Calculated properties

HSE06 on r2SCAN geometries run on a-InGaZnO4 (cooling rate 3 K/ps), O atom (bonded to 1 Ga and 3 Zn; 2.92 Å from the defect) at interstitial H (charge +1; as a hydroxyl; nearest metals Ga at 2.5 Å, Zn at 2.7 Å, Zn at 2.7 Å, In at 2.8 Å and Zn at 2.8 Å) (remark: such values missed their lab check; a learned potential made the glass) finished: ¹⁷O quadrupole coupling C_Q (eQV_zz/h) = 2.81 MHz